Computed values

With PBEsol, we obtain for ZrCrN2 in P4/mmm (+2.25% biaxial strain in the (001) plane) a length of lattice vector a of 3.176 Å, a cell length c of 4.317 Å, a mass per unit volume of 6.529 g/cc, a mean nearest-neighbour distance of 2.158 Å, a min. N–1NN distance of 2.158 Å and a maximum first-shell bond length around nitrogen of 2.246 Å.
With PBEsol, we obtain for Ni3CuAl4 in R-3m (under biaxial strain of -2% in the (0001) plane) a length of lattice vector a of 3.995 Å, a cell length c of 20.20 Å, a mass per unit volume of 6.201 g/cc, a mean nearest-neighbour distance of 2.445 Å, a min. Cu–1NN distance of 2.469 Å and a maximum first-shell bond length around copper of 2.559 Å.